Calculated properties

hydroxylated α-cristobalite SiO2(101) (single silanols, 4.9 OH/nm²), reaction Ga-O-H* + SiH(NMe2)3 → Ga-O-SiH(NMe2)2* + HNMe2 (next cycle's ligand exchange; following O-H* + GaMe3 → O-GaMe2* + CH4 and then O-GaMe2* + H2O → O-GaMe(OH)* + CH4 and then O-GaMe(OH)* + H2O → O-Ga(OH)2* + CH4; the grafted Ga is bonded to one O and one OH of the surface), 1.63 nm² supercell by RPBE//r2SCAN+rVV10 (remark: r2SCAN+rVV10 missed its lab check on barriers; a barrierless path may exist; a higher saddle may lie on the way; a lower path may exist; the starting surface has a lower form) => forward barrier from the adsorbed state 1.04 eV, energy of the transition state with respect to the infinitely separated reactants 0.95 eV